We ran r2SCAN+rVV10 on one Cl₂ molecule on free-standing nanoporous graphene (a C10 unit of two fused rings removed, 8 edge atoms each passivated by one H) (dissociated) (remark: Cl comes free of the sheet; one such state, which may not be the lowest) and found that its Bader charge of the molecule's atoms together is -1.06 e, its d_min(Cl_mol–C_sheet) is 1.85 Å and its total magnetization is 0.00 μ_B.